Calculated properties

Formula	Space group	Functional	Remark	Electron effective mass [electron masses]
Cs1 Ga1 Se2	C2/c, No. 15	LDA	doubtful	0.54
Br4 Cs1 Li3	Pm-3m, No. 221	r²SCAN	-	0.40
Al3 Ga1 O10 Si2	Pnn2, No. 34	r²SCAN	-	0.43
As1 S2 Sb3 Se4	Cm, No. 8	HSE06+D3(BJ)	-	0.51
Ge1 Pb1 Pt4 Sn2 Zr4	Cm, No. 8	GGA-PBEsol	doubtful	0.88
RbNiSbF6	P3	r²SCAN	doubtful	5.16
As2 Na4 Zn1	R-3m, No. 166	MS2	-	0.18
As2 Mg2 O8 Sr1	R-3, No. 148	r2SCAN+D3(BJ)	-	0.43
Al5P4Sb	I-4	GGA-PBEsol	doubtful	0.31
Mn1 O6 Sn1 Sr2	I4/m, No. 87	r2SCAN+rVV10	doubtful	0.68
NaAl2S3I	Cm	GGA-PBEsol	-	0.35
Au1 K1 Na1 P1	Ama2, No. 40	GGA-PBEsol	doubtful: two programs disagree under PBEsol	0.30
Cs1 Se4 Tl1 Y2	P-6m2, No. 187	r²SCAN	-	0.69
As1 Ga2 In2 Sb3	P-4m2, No. 115	HSEsol	-	0.02
Cs1 H2 I4 K1	I422, No. 97	r²SCAN	-	0.72
N3 Y1 Zn3	P6_3/mmc, No. 194	SOGGA11	-	0.16